Computed values

Calculations on MoAl5 (space group P6322) with rev-vdW-DF2 yield a top of the phonon spectrum, neglecting LO/TO splitting of 397 1/cm, a zero-point energy of 0.045 eV per atom and a S_vib at 298 K per mole of formula units of 143.1 J/(mol K).
With rev-vdW-DF2, we obtain for a 3-atom Pt cluster on Si(111), with one CH3 on each top Si atom (lowest form found, unreacted with the surface) (remark: the same calculation in r2SCAN+rVV10 missed its lab check; may include a change of the surface itself; rests on an intact structure that is metastable against reacting with the surface; the program warned about an electronic state) an average binding energy per atom of the supported cluster, free-atom reference (positive = bound) of 3.25 eV.
With a collision-limit estimate on ωB97M(2)//PBE0-D3(BJ), we obtain for the gas-phase reaction BMe2(hmds) → BMe2 + hmds (hmds: bis(trimethylsilyl)amido) (remark: not checked against measurements) an upper-bound log10 k(p→∞) at 200 °C, with k in s⁻¹ of -37.9, an upper-bound log10 k(p→∞) at 300 °C, with k in s⁻¹ of -27.5 and an upper-bound log10 k(p→∞) at 400 °C, with k in s⁻¹ of -20.2.
With r2SCAN + Landauer transport, we obtain for the Σ3 (22-1)/(001) [1-10] asymmetric tilt grain boundary in copper, fcc phase (remark: this method missed its lab check) a resistance–area product (RA) of 0.126 fΩ m², a R̄ (incident from (22-1) grain) of 13.6 %, a R̄ (incident from (001) grain) of 11.1 % and an areal Landauer conductance of 0.9843 ×10¹⁵ S/m².
With harmonic transition-state theory on optB88-vdW//rev-vdW-DF2, we obtain for the reaction Al(Me-amd)I* → Al(Me-amd)* + I* on Al-terminated θ-CuAl2(001) (Me-amd: N,N'-dimethylacetamidinate) (remark: the same calculation in rev-vdW-DF2 missed its lab check on barriers) a log10 of the rate constant of the forward reaction in s⁻¹ at 200 °C of 7.5, a log10 of the rate constant of the forward reaction in s⁻¹ at 300 °C of 8.5, a log10 of the rate constant of the forward reaction in s⁻¹ at 400 °C of 9.2 and a log10 of the reverse reaction rate per site in s⁻¹ at unit coverages and 300 °C of 10.9.
With r2SCAN+rVV10//rev-vdW-DF2, we obtain for CH₂C(a) → CHC(a) + H(a) on the Mo(321) facet (remark: the same calculation in rev-vdW-DF2 missed its lab check) an activation energy (Ea) relative to the adsorbed reactant state of 0.48 eV.
Calculations on the Ne–Pb pair (neutral atoms, isolated) (classical trajectories on the repulsive branch of the lowest potential curve found, at the stated c.m. energy) with scalar-relativistic ωB97M-V (remark: not checked against measurements) yield a diffusion cross-section Q⁽¹⁾ at E = 100 eV of 3.79 Å², a diffusion cross-section Q⁽¹⁾ at E = 300 eV of 2.29 Å², a diffusion cross-section Q⁽¹⁾ at E = 1000 eV of 1.16 Å² and a diffusion cross-section Q⁽¹⁾ at E = 3000 eV of 0.572 Å².
With PBEsol, we obtain for site-exchange disorder in TaSi₂ (space group P6₂22) (degree of long-range order η = 0.50, 1 for perfect order, 0 for a random alloy) (remark: the lattice partly rebuilt itself on relaxing; a cell changed shape, which a film might not allow) a ρ of 8.70 g/cm³ and a volumetric strain with respect to the ideal crystal with an equal number of sites (error bar of at least 0.5 percentage points) of 5.3 %.